First-principles data

## sinoite (disilicon dinitride oxide), neutral vacant Si site, 30-atom cell
HSE06@PBE results
calculated maximum gap around the Fermi energy: 4.152 eV
calculated gap between the highest occupied and lowest unoccupied levels: 1.144 eV
total spin moment m_s of the cell: 4 Bohr magnetons
largest on-site spin moment: 0.356 Bohr magnetons